DFT results

Within MGGAC, CaHOBr (P63mc) is found to have an electron effective mass m* of 0.40 m_e.